Computed values

transition-state theory on HSE06-D3(BJ)//r2SCAN+rVV10 with a ωB97M-V cluster correction predicts that the reaction O-MoCl4* + Si2H6 → O-MoHCl3* + SiH2(SiH3)Cl (ligand swap with a co-reactant; following O-H* + MoCl5 → O-MoCl4* + HCl; the grafted Mo is bonded to one O of the surface) on α-cristobalite SiO2(101) surface with a single-silanol density of 4.9 nm⁻² (1.63 nm² slab cell) (remark: not checked against measurements) has a log rate (base 10, s⁻¹ per free site) with the gas at 1 Torr as the initial state, at 100 °C of -4.0, a log rate (base 10, s⁻¹ per free site) with the gas at 1 Torr as the initial state, at 200 °C of -2.9, a log rate (base 10, s⁻¹ per free site) with the gas at 1 Torr as the initial state, at 300 °C of -2.1, a log rate (base 10, s⁻¹ per free site) with the gas at 1 Torr as the initial state, at 400 °C of -1.6, a log10 of the rate constant in s⁻¹ from the adsorbed state at 100 °C of 1.5 and a log10 of the rate constant in s⁻¹ from the adsorbed state at 200 °C of 3.5.
transition-state theory on HSE06-D3(BJ)//r2SCAN+rVV10 with a ωB97M-V cluster correction gives the etch step (*Si)GeHCl2 + HF(g) → *SiH + GeHCl2F(g) (HF breaking the last Ge-Si back bond) on (111)-oriented silicon in which every top surface atom carries one H atom (periodic slab with a lateral area of 1.15 nm²) (remark: r2SCAN+rVV10 missed its lab check on barriers) a log10 of the rate of passage through the TS in s⁻¹ per free site from the gas-phase reactant at 1 Torr and 25 °C of -30.7, a log10 of the rate of passage through the TS in s⁻¹ per free site from the gas-phase reactant at 1 Torr and 250 °C of -16.3, a log10 of the rate of passage through the TS in s⁻¹ per free site from the gas-phase reactant at 1 Torr and 600 °C of -8.6, a log10 of the rate constant in s⁻¹ for reaction from the adsorbed state at 25 °C of -25.1 and a log10 of the rate constant in s⁻¹ for reaction from the adsorbed state at 250 °C of -9.4.
transition-state theory on RPBE//r2SCAN+rVV10 predicts that the reaction PH3(g) → PH2* + H* (dissociative adsorption) at the two atoms of one dimer (bare Ge and bare Ge) on clean Si0.5Ge0.5(001)-(2×1), coherently strained to the Si lattice constant (−2.0%) (2.36 nm² slab cell) (remark: r2SCAN+rVV10 missed its lab check on barriers; one random arrangement of the alloy) has a log rate (base 10, s⁻¹ per free site) with the gas at 1 Torr as the initial state, at 400 °C of -2.0, a log rate (base 10, s⁻¹ per free site) with the gas at 1 Torr as the initial state, at 600 °C of -0.9, a log rate (base 10, s⁻¹ per free site) with the gas at 1 Torr as the initial state, at 800 °C of -0.2 and a log rate (base 10, s⁻¹ per free site) with the gas at 1 Torr as the initial state, at 1000 °C of 0.3.
transition-state theory on ωB97M-V//r2SCAN+rVV10 gives the reaction Zn(CH3)2(g) → ZnCH3* + CH3* (dissociative adsorption) at the two atoms of one dimer (bare As and bare As) on clean GaAs(001) with the β2(2×4) reconstruction (upper dimer, 2.55 nm² supercell) (remark: r2SCAN+rVV10 missed its lab check on barriers; a lower path may exist) a log rate (base 10, s⁻¹ per free site) with the gas at 1 Torr as the initial state, at 400 °C of -9.2, a log rate (base 10, s⁻¹ per free site) with the gas at 1 Torr as the initial state, at 550 °C of -7.1, a log rate (base 10, s⁻¹ per free site) with the gas at 1 Torr as the initial state, at 700 °C of -5.5, a log10 of the rate constant in s⁻¹ from the adsorbed state at 400 °C of -2.0, a log10 of the rate constant in s⁻¹ from the adsorbed state at 550 °C of 0.6 and a log10 of the rate constant in s⁻¹ from the adsorbed state at 700 °C of 2.4.
transition-state theory on HSE06-D3(BJ)//r2SCAN+rVV10 gives the reaction SiH4(g) + H* → SiH3* + H2(g) (exchange with a surface group; the molecule's Si atom gives one of its own H atoms to the leaving group, and takes the surface's) at a surface Ge atom on H-terminated Ge(111) (1.25 nm² slab cell) (remark: not checked against measurements) a log rate (base 10, s⁻¹ per free site) with the gas at 1 Torr as the initial state, at 300 °C of -13.5, a log rate (base 10, s⁻¹ per free site) with the gas at 1 Torr as the initial state, at 400 °C of -10.7, a log rate (base 10, s⁻¹ per free site) with the gas at 1 Torr as the initial state, at 500 °C of -8.5, a log10 of the rate constant in s⁻¹ from the adsorbed state at 300 °C of -6.7 and a log10 of the rate constant in s⁻¹ from the adsorbed state at 400 °C of -3.7.
transition-state theory on ωB97M-V//r2SCAN+rVV10 predicts that the reaction SiH2Cl2(g) → SiHCl2* + H* (dissociative adsorption) at two neighbouring atoms of a step's edge (bare C and bare C) on bilayer-stepped 4H-SiC(0001), otherwise H-saturated (2.62 nm² slab cell) (remark: r2SCAN+rVV10 missed its lab check on barriers; a spin crossing wasn't calculated) has a log rate (base 10, s⁻¹ per free site) with the gas at 1 Torr as the initial state, at 1100 °C of 2.6, a log rate (base 10, s⁻¹ per free site) with the gas at 1 Torr as the initial state, at 1350 °C of 2.7, a log rate (base 10, s⁻¹ per free site) with the gas at 1 Torr as the initial state, at 1600 °C of 2.8 and a log10 of the rate constant in s⁻¹ from the adsorbed state at 1100 °C of 11.4.
transition-state theory on r2SCAN+rVV10 gives the etch step (*N)2(*NH)SiCl + H2O(g) → (*N)2(*NH)Si(OH) + HCl(g) (H2O replacing Cl) on Cl/NH-terminated β-Si3N4(0001) (6.0 Cl/nm², 6.0 NH/nm²) (periodic slab with a lateral area of 1.50 nm²) (remark: this method missed its lab check on barriers) a log10 of the rate of passage through the TS in s⁻¹ per free site from the gas-phase reactant at 1 Torr and 25 °C of -18.4, a log10 of the rate of passage through the TS in s⁻¹ per free site from the gas-phase reactant at 1 Torr and 250 °C of -9.8, a log10 of the rate of passage through the TS in s⁻¹ per free site from the gas-phase reactant at 1 Torr and 600 °C of -5.1 and a log10 of the rate constant in s⁻¹ for reaction from the adsorbed state at 25 °C of -12.3.
transition-state theory on rev-vdW-DF2//r2SCAN+rVV10 predicts that the reaction SiH4(g) → SiH3* + H* (dissociative adsorption) at the two atoms of one dimer (bare Ge and bare Ge) on clean Ge0.875Sn0.125(001)-(2×1), coherently strained to the Ge lattice constant (−1.9%) (2.56 nm² slab cell) (remark: r2SCAN+rVV10 missed its lab check on barriers; one random arrangement of the alloy) has a log rate (base 10, s⁻¹ per free site) with the gas at 1 Torr as the initial state, at 300 °C of -0.9, a log rate (base 10, s⁻¹ per free site) with the gas at 1 Torr as the initial state, at 400 °C of -0.3, a log rate (base 10, s⁻¹ per free site) with the gas at 1 Torr as the initial state, at 500 °C of 0.2, a log10 of the rate constant in s⁻¹ from the adsorbed state at 300 °C of 6.3, a log10 of the rate constant in s⁻¹ from the adsorbed state at 400 °C of 7.2 and a log10 of the rate constant in s⁻¹ from the adsorbed state at 500 °C of 7.8.